crystal; symmetry; system; method; remark; result
Hf2RhAu; P4/mmm; at the lattice parameters of Hf2RhZn; r2SCAN; -; "mean nearest-neighbour distance 2.809 Å; average distance from the Au site to its 14 nearest neighbors 3.046 Å"
CoAl2; Fm-3m; at the lattice parameters of PtAl2; r2SCAN; -; "mean nearest-neighbour distance 2.557 Å; average distance from the Co site to its 8 nearest neighbors 2.557 Å"
MoAl; Pmma; on the lattice of MoPt; r2SCAN; -; "mean nearest-neighbour distance 2.678 Å; average distance from the Al site to its 12 nearest neighbors 2.781 Å"
half-Heusler TaIrGe; -; +2% equibiaxial strain in (110), other strain components zero; r2SCAN; -; "mean nearest-neighbour distance 2.615 Å; minimum first-shell coordination distance d_min of Ge 2.616 Å; maximum distance from Ge to its first-shell neighbors 2.635 Å"
TiCuPt; P63/mmc; on the lattice of TiIrPt; r2SCAN; -; "mean nearest-neighbour distance 2.585 Å; average distance from the Cu site to its 14 nearest neighbors 2.841 Å"
AgCuAl2; I-4m2; on the lattice of AgCuZn2; r2SCAN; -; "mean nearest-neighbour distance 2.637 Å; average distance from the Al site to its 12 nearest neighbors 2.712 Å"
CuAl3; P21/m; at the lattice parameters of AgAl3; r2SCAN; -; "mean nearest-neighbour distance 2.676 Å; average distance from the Cu site to its 12 nearest neighbors 2.797 Å"
CaSbO2Cl; P21/m; +2% equibiaxial strain in (001), other strain components zero; r2SCAN; -; "mean nearest-neighbour distance 2.236 Å; minimum first-shell coordination distance d_min of O 1.962 Å; maximum distance from O to its first-shell neighbors 2.212 Å"
GaBiO4; Cmmm; +6.75% shear strain between [100] and [001]; r2SCAN; -; "mean nearest-neighbour distance 1.976 Å; minimum first-shell coordination distance d_min of Ga 1.949 Å; maximum distance from Ga to its first-shell neighbors 2.079 Å"
W2N; P63/mmc; +1.6% biaxial strain in the (0001) plane, other dimensions held; r2SCAN; -; "mean nearest-neighbour distance 2.200 Å; minimum first-shell coordination distance d_min of N 2.200 Å; maximum distance from N to its first-shell neighbors 2.200 Å"
TiO2-II; Pbcn; +5.4% shear strain between [001] and [100]; r2SCAN; -; "mean nearest-neighbour distance 1.872 Å; minimum first-shell coordination distance d_min of O 1.857 Å; maximum distance from O to its first-shell neighbors 2.122 Å"
ZrCo2P2; P-3m1; ε = +3% along [11-20], all other strain components zero; r2SCAN; -; "mean nearest-neighbour distance 2.285 Å; minimum first-shell coordination distance d_min of Co 2.186 Å; maximum distance from Co to its first-shell neighbors 2.206 Å"
CaMg5As4; P-3m1; -4.5% equibiaxial strain in (10-10), other strain components zero; HSE06; -; "mean nearest-neighbour distance 2.622 Å; minimum first-shell coordination distance d_min of Ca 2.941 Å; maximum distance from Ca to its first-shell neighbors 2.994 Å"
Fe2As2O7; C2/m; at the lattice parameters of Fe2P2O7; PBEsol; doubtful; "mean nearest-neighbour distance 1.748 Å; average distance from the As site to its 4 nearest neighbors 1.701 Å"
stannite Cu2ZnGeS4; I-42m; ε = +2.4% along [001], all other strain components zero; HSE06; -; "mean nearest-neighbour distance 2.290 Å; minimum first-shell coordination distance d_min of S 2.254 Å; maximum distance from S to its first-shell neighbors 2.381 Å"
SrCa2S3; P-3m1; at the lattice parameters of SrCa2Se3; r2SCAN; -; "mean nearest-neighbour distance 3.011 Å; average distance from the S site to its 6 nearest neighbors 3.029 Å"
Ra2YMoO6; Fm-3m; +1.5% equibiaxial strain in (001), other strain components zero; r2SCAN; -; "mean nearest-neighbour distance 2.223 Å; minimum first-shell coordination distance d_min of Ra 3.023 Å; maximum distance from Ra to its first-shell neighbors 3.045 Å"
hcp Ti; -; +2.4% equibiaxial strain in (10-10), other strain components zero; r2SCAN; -; "mean nearest-neighbour distance 2.923 Å; minimum first-shell coordination distance d_min of Ti 2.923 Å; maximum distance from Ti to its first-shell neighbors 3.007 Å"
BeCd2O3; Imm2; on the lattice of BeZn2O3; PBEsol; -; "mean nearest-neighbour distance 1.704 Å; average distance from the Cd site to its 4 nearest neighbors 2.046 Å"
PtRh3; Pmm2; at the lattice parameters of PtAu3; r2SCAN; -; "mean nearest-neighbour distance 2.822 Å; average distance from the Rh site to its 12 nearest neighbors 2.882 Å"
GeClI; Pnma; at the lattice parameters of SnClI; r²SCAN+rVV10; -; "mean nearest-neighbour distance 2.504 Å; average first-shell bond length around the Ge site 2.311 Å"
Zr3SiSe; Cmcm; +2.4% equibiaxial strain in (001), other strain components zero; r2SCAN; -; "mean nearest-neighbour distance 2.682 Å; minimum first-shell coordination distance d_min of Zr 2.560 Å; maximum distance from Zr to its first-shell neighbors 2.846 Å"
CsRbAl2S4; C2; -3% uniaxial strain along [010], other dimensions held; r2SCAN; -; "mean nearest-neighbour distance 2.572 Å; minimum first-shell coordination distance d_min of Rb 3.535 Å; maximum distance from Rb to its first-shell neighbors 3.679 Å"
LaScPt2; Amm2; on the lattice of LaYPt2; r2SCAN; -; "mean nearest-neighbour distance 2.930 Å; average distance from the Sc site to its 7 nearest neighbors 3.023 Å"
Ti3NbMoSi3; P4mm; at the lattice parameters of Ti3NbMoAl3; r2SCAN; -; "mean nearest-neighbour distance 2.680 Å; average distance from the Si site to its 12 nearest neighbors 2.847 Å"
Rb2SF4Br2; I4/mmm; at the lattice parameters of Rb2SeF4Br2; r2SCAN; -; "mean nearest-neighbour distance 2.227 Å; average distance from the S site to its 4 nearest neighbors 1.829 Å"
CdInNO; Pmc21; at the lattice parameters of ZnInNO; r2SCAN; -; "mean nearest-neighbour distance 2.051 Å; average distance from the Cd site to its 4 nearest neighbors 2.123 Å"
Mg6AgSn; P4/mmm; on the lattice of Mg6InSn; r2SCAN; -; "mean nearest-neighbour distance 3.104 Å; average distance from the Ag site to its 12 nearest neighbors 3.109 Å"
MoVN; P3m1; on the lattice of TiVN; r2SCAN; -; "mean nearest-neighbour distance 2.027 Å; average distance from the Mo site to its 3 nearest neighbors 2.125 Å"
YRe2Ga2C; P4/mmm; on the lattice of YMn2Ga2C; r2SCAN; -; "mean nearest-neighbour distance 2.252 Å; average distance from the Re site to its 2 nearest neighbors 2.012 Å"
Ir2Ni; P-3m1; ε = +2% along [11-20], all other strain components zero; r2SCAN; -; "mean nearest-neighbour distance 2.578 Å; minimum first-shell coordination distance d_min of Ni 2.578 Å; maximum distance from Ni to its first-shell neighbors 2.733 Å"
ordered Cs0.2K0.8H; C2/m; -1.5% equibiaxial strain in (001), other strain components zero; r2SCAN; -; "mean nearest-neighbour distance 2.778 Å; minimum first-shell coordination distance d_min of Cs 3.038 Å; maximum distance from Cs to its first-shell neighbors 3.042 Å"